{"compound": "Sc2AlIn3N6", "space_group": "P2/m", "method": "PET-OMat-S (machine-learned potential)", "remark": "doubtful: the cell and its end members may not have kept one structure", "energy of mixing from ScInN2 and AlInN2 in the P2/m structure [meV/atom]": 18.29}